{"compound": "TiN(100) (clean surface)", "system": "reaction benzotriazole → C6H5N3* (with its ring open), A = 1.16 nm² per cell", "method": "rev-vdW-DF2//r2SCAN+rVV10", "remark": "r2SCAN+rVV10 missed its lab check on barriers", "activation energy from the adsorbed state [eV]": 0.26, "TS energy relative to separated reactants [eV]": -1.04}